First-principles data

Task: estimate the HSE06 result for cubic Zn₆TiO₈ (space group Fm3̄m, no. 225) (uniaxially strained by +1.5% along [111]).
Answer: computed band-gap energy 3.3 eV

Q: What does EAM (force field) give for cubic Au₆MgAl (space group Fm3̄m, no. 225)?
A: The cell volume per atom is 17 Å³ per atom.

Q: What does r2SCAN+D4 give for tetragonal AgAuZnCl₄ (space group I4̄, no. 82)?
A: The average electronic part of the relative permittivity is 3.719 and the directionally averaged long-wavelength refractive index is 1.928.

Q: What does r2SCAN give for tetragonal Hg₄Ag₃ (space group I4/mmm, no. 139)?
A: The cell volume per atom is 21 Å³ per atom.